Computed values

Task: estimate the PBEsol on r²SCAN geometries result for zirconium impurity atoms dissolved in cubic ScAl (Pm-3m) (rich limits set by the pure elements or spontaneous vacancies, ignoring other compounds) (remark: the same calculation in r2SCAN missed its lab check; this route is in doubt).
Answer: equilibrium activation energy for diffusion by the Sc vacancy mechanism, relative to its most stable site (Sc-rich limit) 3.39 eV and activation energy for Sc-vacancy-mediated diffusion at equilibrium under Al-rich conditions, referenced to the most stable site 1.99 eV